Formula & Space group & Case & Functional & Remark & Result \\
\hline
MoSi2 & I4/mmm & free-standing 1.28 nm diameter [001] nanowire, 75 atoms per repeat, as Mo25Si50, 300 K, current along the wire & r2SCAN & not checked against measurements; magnetic here, unlike the bulk, perhaps spuriously; functionals differ widely on its moments; its moments gain little, and may vanish with more k-points; the k-mesh may miscount a channel & ballistic conductance 4.96 G₀; ballistic conductance per cross-sectional area 0.300 ×10¹⁵ S/m²; ratio to the bulk's ballistic conductance per area 2.50; ratio to the bulk's conductivity (at the same constant relaxation time) 1.85; share of the ballistic conductance in the majority spin channel 48 % \\
the gas-phase reaction TiCp2Me2 + H2 → TiCpHMe2 + CpH & - & - & transition-state theory on r²SCAN-D4//PBE0-D3(BJ) & not checked against measurements & log10 of the rate per molecule in s⁻¹ under 100 Pa of the co-reactant (200 °C) -16.9; log10 of the rate per molecule in s⁻¹ under 100 Pa of the co-reactant (300 °C) -13.1; log10 of the rate per molecule in s⁻¹ under 100 Pa of the co-reactant (400 °C) -10.4 \\
first intermediate in the aqueous cleavage of the Si-O bond of SiF3-OB(OH)2 (a cluster model of borosilicate glass) by HF2⁻ & - & 3 further explicit waters, etchant at 1 mol/L, associative path; at this point: adduct & ωB97M-V/SMD//B3LYP-D4 & - & Si-O Wiberg bond order (bond to the leaving group) 0.66; intrinsic atomic orbital charge on the central Si 2.06 e; intrinsic atomic orbital charge on the leaving O -0.88 e \\
C at the Σ5 (001) twist GB in bcc Mo & - & preferred segregation site, areal solute density 1/0.99 nm⁻² & r2SCAN & - & shortest C-Mo distance from the solute 2.12 Å; Bader charge of the C solute -1.51 e; Voronoi volume of the C solute 10.1 Å³ \\
the gas-phase dissociation MoBr2(CO)3⁺ → MoBr(CO)3 + Br⁺ & - & - & ωB97M-V//ωB97X-D3(BJ) & not checked against measurements & dissociation energy at 0 K 6.18 eV \\
clean Ge(001)-(2×1) surface & - & reaction SiHCl3(g) → SiHCl2* + Cl* (dissociative adsorption; the two halves go to the two atoms of one dimer) at whichever two nearby dimer atoms give the lowest path (bare Ge and bare Ge), surface cell area 2.56 nm² & HSE06-D3(BJ)//r²SCAN+rVV10 & r2SCAN+rVV10 missed its lab check on barriers & activation barrier (from the adsorbed state) 0.42 eV; transition-state energy (relative to the separated reactants) -0.17 eV; reverse barrier 1.67 eV; overall barrier (largest rise from any state to a later one) 0.42 eV \\
amorphous Al2O3 with 7.2 OH per nm² & - & O atom (bonded to O and Al of the surface) of reacted atomic O (turned into HO2 (with OH from the slab, on Al)), coverage 0.90 per nm² & HSE06 ΔSCF on r²SCAN+rVV10 geometries & not checked against measurements; one small patch, and a learned potential made the glass; the surface is metastable, as it has a lower form; other products may be lower; less sure, as electrons probably drifted into a level that the hole pulls down & core-level O 1s binding-energy shift (relative to O bonded to 2 H in gaseous H2O) -2.51 eV \\
clean Cu(111) & - & reaction HfCp(NMe2)3 → Hf(C5H5)(NMe2)2* + NMe2* (HfCp(NMe2)3 = (cyclopentadienyl)tris(dimethylamido)hafnium) at a full inhibitor layer of butylamine (bound by BuNH2 → C4H10N* + ½ H2; 6.1 per nm²), 1.48 nm² periodic slab, gas held at 10 Pa & transition-state theory on r²SCAN+rVV10 & not checked against measurements; a surface atom is drawn up, over an unknown barrier; an inhibitor lifts off the surface, over an unknown barrier; from a constrained structure, not a true saddle; includes a rearrangement of the surface; with estimated vibrations & log10 of the prefactor of the reaction from the adsorbed state in s⁻¹ (250 °C) 9.8; log10 of the rate constant of the reaction from the adsorbed state in s⁻¹ (250 °C) -19.6 \\
aluminum nitride & - & pair made of a missing Al atom and an O atom occupying a N lattice site, charge -2, atom: N with 3 Al at 1.78 to 1.80 Å, 2.1 Å from the defect & r2SCAN & - & Bader charge of N (ground state) -2.32 e; change in the Bader charge of N (from the perfect crystal) 0.08 e \\
La-doped 180° (010) domain wall (La on the Hf site) in the polar orthorhombic Pca2_1 phase of HfO$_2$ & - & tetragonal motif maintained across the boundary, polar layers not offset, defect with charge -1 at (0, 0, 0) in the paraelectric parent cell, 53 Å² of boundary per defect & r²SCAN+rVV10 & - & shortest bond of La (at its best place at the wall) 2.23 Å; Bader charge of La (at its best place at the wall) 2.14 e; shortest bond of La (in its preferred domain) 2.22 Å; Bader charge of La (in its preferred domain) 2.14 e \\
Al(hfac)(CH3)2 adsorbed on Ru(0001) & - & hfac: hexafluoroacetylacetonate & r²SCAN+rVV10//rev-vdW-DF2 & the same calculation in rev-vdW-DF2 missed its lab check on binding energies; some starts fell apart, so it may be short-lived & harmonic free energy of adsorption at 10 Pa (200 °C) -1.88 eV; harmonic free energy of adsorption at 10 Pa (300 °C) -1.53 eV; harmonic free energy of adsorption at 10 Pa (400 °C) -1.19 eV \\
Si0.5Ge0.5(100), with OH on each dimer's Si and H on its Ge, on alternate sides of the row & - & reaction O-H* + HfCl4 → O-HfCl3* + HCl (first ligand exchange), surface cell area 1.22 nm² & transition-state theory on HSE06-D3(BJ)//r²SCAN+rVV10 & r2SCAN+rVV10 missed its lab check on barriers; one random arrangement of the alloy & log10 of the rate constant of crossing the barrier in s⁻¹ (from the adsorbed state, 100 °C) 4.2; log10 of the rate constant of crossing the barrier in s⁻¹ (from the adsorbed state, 200 °C) 6.0; log10 of the rate constant of crossing the barrier in s⁻¹ (from the adsorbed state, 300 °C) 7.2; log10 of the rate constant of crossing the barrier in s⁻¹ (from the adsorbed state, 400 °C) 8.0 \\